Calculated properties

Within GAM, tetragonal FeIr4In3 (P4/mmm, No. 123) (+1.2% (001) biaxial strain) (remark: doubtful: it relaxed to a cell whose proportions differ from the given one's by over 8%) is found to have a net magnetic moment μ of 0.6 μ_B/atom.
rhombohedral Ti2NiAl2 (R3m, No. 160) was studied in DFT (PBEsol), where its atomic volume equals 15 Å^3/atom.